Within HSE06 on r²SCAN geometries, an O atom (bonded to 1 In, 1 Ga and 1 Zn; 2.88 Å from the defect) at interstitial H (charge +1; as a hydroxyl; nearest metals Zn at 2.7 Å, Zn at 2.7 Å, Zn at 2.7 Å, Zn at 3.5 Å and In at 3.8 Å) in a-InGaZnO₄ at a low density of 5.24 g/cm³ (remark: such values missed their lab check; a learned potential made the glass) is found to have a C_Q (e²qQ/h) of ¹⁷O of 2.67 MHz.